| compound | system | method | remark | quadrupole coupling C_Q of ¹⁷O [MHz] | field-gradient asymmetry η |
|---|---|---|---|---|---|
| amorphous InGaZnO₄ with a low mass density of 5.53 g cm⁻³ | O atom (bonded to 1 In and 2 Ga; 3.13 Å from the defect) at an O vacancy (charge 0; the missing O was bonded to 3 In and 1 Ga; nearest metals In at 1.5 Å, Ga at 1.8 Å, In at 2.6 Å, In at 2.7 Å and Ga at 3.2 Å) | DFT (r2SCAN) | such values missed their lab check; a learned potential made the glass; includes a lasting rearrangement of the glass | 4.24 | 0.33 |